When C7H13N3O5 (space group No. 4) is calculated with r2SCAN+rVV10, the valence-band hole effective mass at an angle of 12° to the reciprocal axis c* is 8.9 m_e, the mh* (∥ b) is 12 m_e and the effective mass of holes at 12° to the a-axis is 41 m_e.
When C18H13Cl2NO2 (space group No. 2) is calculated with r2SCAN+rVV10, the hole mass mh at 5 degrees from [1−10] is 5.0 m_e and the hole mass mh at 15 degrees from [110] is 27 m_e.
We ran DFT-r2SCAN on the francium niobium fluoride Fr2NbF6 (space group No. 12) and found that its mh* (∥ b) is 19 m_e.
We ran r2SCAN+rVV10 on C4H10SeSn (space group No. 14) and found that its mh* along c is 0.96 m_e, its mh* (∥ b) is 4.5 m_e and its hole effective mass perpendicular to the bc plane is 43 m_e.
When Sr2RhSbO6 (space group P21/c) is calculated with DFT-r2SCAN, the mh* (∥ b) is 1.9 m_e, the effective mass of holes at 10° to the a-axis is 2.0 m_e and the valence-band hole effective mass at an angle of 10° to the reciprocal axis c* is 2.3 m_e.
We ran DFT-r2SCAN on Sr2BN2H (space group Pnma) and found that its mh* (∥ b) is 1.1 m_e, its mh* (∥ a) is 1.4 m_e and its mh* along c is 2.7 m_e.
We ran r2SCAN+rVV10 on C19H10ClNO4 (space group No. 9) and found that its hole effective mass at 8° from the c axis is 1.4 m_e, its mh at 8° to the (100) plane normal is 14 m_e and its mh* (∥ b) is 17 m_e.
We ran DFT-r2SCAN on PdPO4·H2O (space group C2/c) and found that its mh* (∥ b) is 3.1 m_e, its valence-band hole effective mass at an angle of 3° to the reciprocal axis c* is 3.2 m_e and its effective mass of holes at 3° to the a-axis is 13 m_e.
When hexagonal Al2SrO4 (space group No. 173) is calculated with DFT-r2SCAN, the in-plane (ab) hole effective mass is 9.5 m_e and the mh* along c is 2.4 m_e.
We ran r2SCAN+rVV10 on the silver mercury selenide AgHgSe (space group No. 12) and found that its hole mass mh at 3 degrees from [10−1] is 0.25 m_e, its hole mass mh at 14 degrees from [101] is 0.83 m_e and its mh* (∥ b) is 1.8 m_e.
We ran r2SCAN+U+rVV10 on the sodium thallium iron bromide NaTlFeBr5 (space group No. 15) and found that its mh* (∥ b) is 10 m_e, its mh at 16° to the (100) plane normal is 12 m_e and its hole effective mass at 16° from the c axis is 21 m_e.
We ran r2SCAN+rVV10 on Ca(H2PO4)2·H2O (space group No. 2) and found that its mh at 12° to the (100) plane normal is 4.6 m_e, its hole mass mh at 28 degrees from [01−1] is 15 m_e and its hole mass mh at 13 degrees from [011] is 22 m_e.
When AgTiF5 (space group Immm) is calculated with DFT-r2SCAN, the mh* along c is 1.1 m_e, the mh* (∥ a) is 10 m_e and the mh* (∥ b) is 18 m_e.
We ran r2SCAN+U+rVV10 on the chromium oxide Cr2O5 (space group No. 2) and found that its hole effective mass at 12° from the c axis is 2.8 m_e, its mh at 14° to the (100) plane normal is 17 m_e and its hole effective mass at 4° from the normal to the ac plane is 28 m_e.
When the barium titanium arsenide Ba4TiAs4 (space group No. 137) is calculated with r2SCAN+rVV10, the in-plane (ab) hole effective mass is 0.81 m_e and the mh* along c is 0.82 m_e.
We ran r2SCAN+U+rVV10 on the magnesium vanadium bromide Mg2VBr6 (space group No. 162) and found that its in-plane (ab) hole effective mass is 8.6 m_e and its mh* along c is 35 m_e.
We ran DFT-r2SCAN on KRbCl2F8 (space group No. 82) and found that its in-plane (ab) hole effective mass is 9.1 m_e and its mh* along c is 4.0 m_e.
We ran r2SCAN+rVV10 on CsSnBi (space group P63mc) and found that its in-plane (ab) hole effective mass is 0.24 m_e and its mh* along c is 0.14 m_e.
When the potassium aluminum phosphide K3Al2P3 (space group No. 11) is calculated with r2SCAN+rVV10, the mh* (∥ b) is 0.76 m_e, the hole effective mass at 6° from the c axis is 1.7 m_e and the mh at 6° to the (100) plane normal is 5.8 m_e.
When MgRhF6 (space group C2/m) is calculated with r2SCAN+rVV10, the hole mass mh at 9 degrees from [10−1] is 15 m_e, the hole mass mh at 9 degrees from [101] is 19 m_e and the mh* (∥ b) is 27 m_e.
We ran DFT-r2SCAN on kolbeckite (ScPO4·2H2O) and found that its mh at 26° to the (100) plane normal is 2.8 m_e, its hole mass mh at 6 degrees from [10−1] is 5.2 m_e and its mh* (∥ b) is 21 m_e.
We ran r2SCAN+rVV10 on K4H2S (space group I41/amd) and found that its in-plane (ab) hole effective mass is 27 m_e and its mh* along c is 25 m_e.
We ran r2SCAN+rVV10 on Ba(OH)Br·4H2O (space group P-1) and found that its valence-band hole effective mass at an angle of 6° to the reciprocal axis c* is 2.8 m_e and its effective mass of holes at 7° to the a-axis is 22 m_e.
When Co3Ca5Si4O16 (space group No. 2) is calculated with r2SCAN+U, the mh* (∥ b) is 1.6 m_e and the mh* (∥ a) is 5.0 m_e.